formula; symmetry; case; theory; remark; result
hexagonal La2O3; P-3m1; Ge on La's site, net spin 0 μB at charge +1 and 1 μB at charge 0; DD-r2SCAN; "one charge is never the lowest (negative U); from an extrapolated curve; such values missed their lab check"; "structural relaxation energy of the q = 0 state from the atomic positions of the q = +1 state 1.70 eV; Huang–Rhys factor for lattice relaxation after the charge-state change +1 → 0, evaluated in charge state 0 49"
low quartz (silica); -; complex formed by H at an interstitial site and S incorporated on the O sublattice, total magnetic moment 0 μB for q = +1 and 1 μB for q = 0, metastable configuration at q = 0; r2SCAN; "one charge is never the lowest (negative U); from an extrapolated curve; such values missed their lab check"; structural relaxation energy of the q = 0 state from the atomic positions of the q = +1 state 2.14 eV
α-quartz germania; -; Mg incorporated on the Ge sublattice, total magnetic moment 0 μB for q = 0 and 1 μB for q = -1, metastable configuration at q = -1; HSE06; "it has rearranged away from the named sites; such values missed their lab check"; structural relaxation energy of the q = 0 state from the atomic positions of the q = -1 state 2.40 eV
sapphire (aluminum oxide); -; Li incorporated on the Al sublattice, overall spin moment 2 μB when the defect charge is +2, 1 μB when it is +1; HISS; "from an extrapolated curve; such values missed their lab check"; "structural relaxation energy of the q = +2 state from the atomic positions of the q = +1 state 1.53 eV; Huang–Rhys factor for lattice relaxation after the charge-state change +1 → +2, evaluated in charge state +2 22"
h-BN; P63/mmc; N on B's site, net spin 1 μB at charge +1 and 0 μB at charge 0; DD-r2SCAN; such values missed their lab check; "structural relaxation energy of the q = +1 state from the atomic positions of the q = 0 state 1.11 eV; Huang–Rhys factor for lattice relaxation after the charge-state change 0 → +1, evaluated in charge state +1 30; ħΩ (charge +1, +1/0 configuration coordinate) 33 meV; structural relaxation energy of the q = 0 state from the atomic positions of the q = +1 state 0.95 eV; Huang–Rhys factor for lattice relaxation after the charge-state change +1 → 0, evaluated in charge state 0 12; ħΩ (charge 0, +1/0 configuration coordinate) 72 meV"
m-hafnia; -; complex formed by an O vacancy and W incorporated on the Hf sublattice, 4-coordinate O site, mean O–Hf bond length 2.20 Å, spin-only moments 2 μB (charge 0) and 3 μB (charge -1), charge -1 in a higher-lying local minimum; HISS; such values missed their lab check; "structural relaxation energy of the q = 0 state from the atomic positions of the q = -1 state 0.88 eV; Huang–Rhys factor for lattice relaxation after the charge-state change -1 → 0, evaluated in charge state 0 26; ħΩ (charge 0, 0/-1 configuration coordinate) 26 meV; structural relaxation energy of the q = -1 state from the atomic positions of the q = 0 state 0.82 eV; Huang–Rhys factor for lattice relaxation after the charge-state change 0 → -1, evaluated in charge state -1 24; ħΩ (charge -1, 0/-1 configuration coordinate) 26 meV"
diamond cubic silicon; Fd3̄m, No. 227; complex formed by Ni at an interstitial site and substitutional Se, overall spin moment 0 μB when the defect charge is +2, 1 μB when it is +1; r2SCAN; such values missed their lab check; "structural relaxation energy of the q = +2 state from the atomic positions of the q = +1 state 0.05 eV; Huang–Rhys factor for lattice relaxation after the charge-state change +1 → +2, evaluated in charge state +2 2.4; ħΩ (charge +2, +2/+1 configuration coordinate) 19 meV; structural relaxation energy of the q = +1 state from the atomic positions of the q = +2 state 0.04 eV; Huang–Rhys factor for lattice relaxation after the charge-state change +2 → +1, evaluated in charge state +1 2.6; ħΩ (charge +1, +2/+1 configuration coordinate) 17 meV"
wurtzite gallium nitride; -; complex formed by a Ga vacancy and Mg incorporated on the Ga sublattice, total magnetic moment 0 μB for q = 0 and 1 μB for q = -1, metastable configuration at q = -1; DD-r2SCAN; "a lower electronic state was found; such values missed their lab check"; "structural relaxation energy of the q = 0 state from the atomic positions of the q = -1 state 1.06 eV; Huang–Rhys factor for lattice relaxation after the charge-state change -1 → 0, evaluated in charge state 0 23; ħΩ (charge 0, 0/-1 configuration coordinate) 42 meV; structural relaxation energy of the q = -1 state from the atomic positions of the q = 0 state 1.05 eV; Huang–Rhys factor for lattice relaxation after the charge-state change 0 → -1, evaluated in charge state -1 25; ħΩ (charge -1, 0/-1 configuration coordinate) 38 meV"
β-silicon nitride; -; complex formed by H at an interstitial site and O incorporated on the N sublattice, on N bonded to 3 Si at 1.73 Å on average, magnetization 0 μB per cell at charge +2 and 1 μB per cell at charge +1; DD-r2SCAN; "one charge is never the lowest (negative U); the pair isn't bound at some charges; such values missed their lab check"; "structural relaxation energy of the q = +2 state from the atomic positions of the q = +1 state 2.15 eV; Huang–Rhys factor for lattice relaxation after the charge-state change +1 → +2, evaluated in charge state +2 36; ħΩ (charge +2, +2/+1 configuration coordinate) 56 meV; structural relaxation energy of the q = +1 state from the atomic positions of the q = +2 state 1.70 eV; Huang–Rhys factor for lattice relaxation after the charge-state change +2 → +1, evaluated in charge state +1 37; ħΩ (charge +1, +2/+1 configuration coordinate) 42 meV"
zinc-blende SiGe; F4̄3m, No. 216; complex formed by O at an interstitial site and a Si vacancy, chemically ordered alloy, total spin moment of 1 μ_B in the -1 charge state and 0 μ_B in the -2 charge state; HSE06; "the same atoms are lower as another defect; such values missed their lab check"; "structural relaxation energy of the q = -1 state from the atomic positions of the q = -2 state 0.15 eV; Huang–Rhys factor for lattice relaxation after the charge-state change -2 → -1, evaluated in charge state -1 10; ħΩ (charge -1, -1/-2 configuration coordinate) 15 meV; structural relaxation energy of the q = -2 state from the atomic positions of the q = -1 state 0.15 eV; Huang–Rhys factor for lattice relaxation after the charge-state change -1 → -2, evaluated in charge state -2 10; ħΩ (charge -2, -1/-2 configuration coordinate) 15 meV"
wurtzite zinc oxide; P6₃mc, No. 186; As incorporated on the O sublattice, overall spin moment 2 μB when the defect charge is +1, 1 μB when it is 0; HISS; such values missed their lab check; "structural relaxation energy of the q = +1 state from the atomic positions of the q = 0 state 0.74 eV; Huang–Rhys factor for lattice relaxation after the charge-state change 0 → +1, evaluated in charge state +1 25; ħΩ (charge +1, +1/0 configuration coordinate) 24 meV; structural relaxation energy of the q = 0 state from the atomic positions of the q = +1 state 0.77 eV; Huang–Rhys factor for lattice relaxation after the charge-state change +1 → 0, evaluated in charge state 0 23; ħΩ (charge 0, +1/0 configuration coordinate) 28 meV"
HfZrO₄ (HZO); Pc, No. 7; N incorporated on the O sublattice, 2Hf+2Zr-coordinated O site (mean 2.19 Å), net spin polarization 0 μB in the +7 charge state and 1 μB in the +6 charge state, +6 state taken in its metastable configuration; HSE06; "it has rearranged away from the named sites; one charge is never the lowest (negative U); an unsure charge correction; a lower structure may be missing; from an extrapolated curve; such values missed their lab check"; "structural relaxation energy of the q = +6 state from the atomic positions of the q = +7 state 1.02 eV; Huang–Rhys factor for lattice relaxation after the charge-state change +7 → +6, evaluated in charge state +6 25"